formula	symmetry	case	functional	remark	result	observed
beta-tin Ge	-	-	DFT (PBEsol)	-	calculated density 6.555 g/cm3; average nearest-neighbour interatomic distance 2.640 Å; Ge–neighbour distance averaged over the 6 closest atoms 2.709 Å	Ge (diamond, Fd-3m): density = 5.36 g/cm³ (293 K)
MgWRh₂	No. 123	+1.5% biaxial strain in the (100) plane	HSE06 hybrid DFT	-	atomic volume 15 Å^3/atom	-
Li₂InAlSeS₃	No. 1	-0.8% biaxial strain in the (001) plane	M08-HX	-	computed VBM–CBM gap 6.0 eV	-
MgCd₂AsClI₂	No. 6	-	r²SCAN+SOC	-	atomic volume 35 Å^3/atom	-
MgLaNO	No. 123	-	MACE-MPA-0 (machine-learned potential)	-	polycrystalline shear modulus in the Voigt-Reuss-Hill approximation 58.62 GPa; Young's modulus (Voigt–Reuss–Hill average) 147.1 GPa; elastic stiffness constant C11 181.9 GPa; elastic stiffness constant C12 56.41 GPa; elastic stiffness constant C13 57.13 GPa; elastic stiffness constant C33 193.9 GPa	-
TaRhP	No. 189	-	MACE-MPA-0 (machine-learned potential)	without LO-TO splitting	highest optical phonon frequency at Γ 387 cm-1	-
Cs₂Te₅	No. 12	-	PET-OMAD-S (machine-learned potential)	-	heat of formation -0.6 eV per atom	-
Ga₄AlN₂As₃	No. 160	-	r²SCAN+SOC	-	heat of formation -0.2 eV per atom	-
AlAsSiS	P3m1	-	r²SCAN+rVV10	-	computed VBM–CBM gap 1.3 eV	-
ZrMoSe₃Te	No. 156	+1% biaxial strain in the (0001) plane	OFR2	-	computed VBM–CBM gap 0.0 eV	-
B1 CdS	-	-	r2SCAN meta-GGA	-	computed VBM–CBM gap 0.8 eV	CdS (wurtzite, P63mc): band gap = 2.41 eV (direct)
Ca₂AgIn	No. 225	-	DFT-LDA	-	lowest zone-center optical phonon frequency (negative if imaginary) 68.07 cm-1	-
CdHg₄S₃Te₂	No. 8	-	SevenNet-l3i5 (machine-learned potential)	-	atomic volume 30 Å^3/atom	-
Mn₂Al₂SiGe	No. 74	-	SevenNet-l3i5 (machine-learned potential)	-	compression modulus 143 GPa	-
LiCN	No. 160	-	DFT-LDA	doubtful: it includes the strain energy of another functional's geometry	heat of formation -0.2 eV per atom	LiCN (Pnma): formation enthalpy = -121 kJ/mol
Ca2Pd	I4/mmm	-	SCAN	-	heat of formation -0.5 eV per atom	-